Simulation summary

formula, space group, system, theory, remark, A_iso(⁹³Nb) [MHz]
monoclinic ZrO2, P2_1/c, "N_O-Nb_Zr pair, charge -1, spin 1/2, on the O site with 4 Zr at a mean 2.21 Å, about C1 symmetry, nucleus: Nb with 6 O at 2.03 to 2.28 Å and 1 N at 2.04 Å, part of the defect and with the most spin", DD-PBE0 on HSE06 geometries, "transition-metal guests' couplings missed their lab check; much of the isotropic part may be the PAW potential's error; the PAW potential put a test molecule's isotropic part far off; the orbital term is left out, and may be large", -242